At the DFT (r2SCAN) level, Sc6SiS5 in C2/m shows a states at the Fermi level of 0.42 per eV per atom.
At the DFT (r2SCAN) level, Rh3PdAl4 in P4/mmm shows a states at the Fermi level of 0.31 per eV per atom.
At the r2SCAN+rVV10 level, BaEuCu2Sb2 in P-3m1 shows a states at the Fermi level of 0.18 per eV per atom.
According to DFT (r2SCAN), Ba10Ta10O21N9 in Pmmm has a states at the Fermi level of 0.070 per eV per atom.
According to DFT (r2SCAN), NbPd4Al5 in P4/mmm has a states at the Fermi level of 0.33 per eV per atom.
According to DFT (r2SCAN), Y3ScMg4 in P4/mmm has a states at the Fermi level of 0.90 per eV per atom.
According to DFT (r2SCAN), Ca3Mg3Zn8 in Immm has a states at the Fermi level of 0.41 per eV per atom.
At the DFT (r2SCAN) level, HfTiMo14 in Cmmm shows a states at the Fermi level of 0.49 per eV per atom.
At the DFT (r2SCAN) level, Ca2ZrRh3 in Cmmm shows a states at the Fermi level of 0.41 per eV per atom.
At the r2SCAN+rVV10 level, Ba2AuSe in Cmcm shows a states at the Fermi level of 0.66 per eV per atom.
According to DFT (r2SCAN), V2WRu9 in R3m has a states at the Fermi level of 1.06 per eV per atom.
According to DFT (r2SCAN), YTi2Ir3 in P4/mmm has a states at the Fermi level of 0.24 per eV per atom.
According to r2SCAN+rVV10, Zn2GaF8 in P-1 has a states at the Fermi level of 0.41 per eV per atom.
At the DFT (r2SCAN) level, ScTiZn2 in P4/mmm shows a states at the Fermi level of 0.40 per eV per atom.
According to DFT (r2SCAN), Pd8Ga2Bi in C2/m has a states at the Fermi level of 0.42 per eV per atom.
According to DFT (r2SCAN), LaYRhGa in Amm2 has a states at the Fermi level of 0.77 per eV per atom.
According to DFT (r2SCAN), BaMgInAl2 in Imm2 has a states at the Fermi level of 0.35 per eV per atom.
At the DFT (r2SCAN) level, Sm3Ir2Si2 in Cmcm shows a states at the Fermi level of 0.43 per eV per atom.
At the DFT (r2SCAN) level, La5Pt2In4 in Pbam shows a states at the Fermi level of 0.64 per eV per atom.
According to DFT (r2SCAN), TaNi4P2 in P42/mnm has a states at the Fermi level of 0.62 per eV per atom.
At the DFT (r2SCAN) level, Ca2Pt3Al5 in Cmc21 shows a states at the Fermi level of 0.43 per eV per atom.
According to DFT (r2SCAN), MnNi14Cu in P4/mmm has a states at the Fermi level of 1.00 per eV per atom.
At the DFT (r2SCAN) level, Ti2NbZnN in P4/mmm shows a states at the Fermi level of 0.28 per eV per atom.
According to DFT (r2SCAN), Y5Ga2Te in I4/mcm has a states at the Fermi level of 0.70 per eV per atom.
At the DFT (r2SCAN) level, Ni5Zn2Sn in I4/mmm shows a states at the Fermi level of 0.46 per eV per atom.
At the DFT (r2SCAN) level, Pd8In2Sn in Immm shows a states at the Fermi level of 0.32 per eV per atom.
At the DFT (r2SCAN) level, Y2PdAs2 in P63mc shows a states at the Fermi level of 0.14 per eV per atom.
At the DFT (r2SCAN) level, Pd5Pt6Bi in Immm shows a states at the Fermi level of 1.35 per eV per atom.
At the DFT (r2SCAN) level, Sr2Ni5Cu5 in Pmmm shows a states at the Fermi level of 0.60 per eV per atom.
At the DFT (r2SCAN) level, MgPt3 in I4/mmm shows a states at the Fermi level of 0.75 per eV per atom.
According to DFT (r2SCAN), HfAl7 in Fm-3m has a states at the Fermi level of 0.50 per eV per atom.
At the DFT (r2SCAN) level, NbNiPt14 in P4/mmm shows a states at the Fermi level of 1.12 per eV per atom.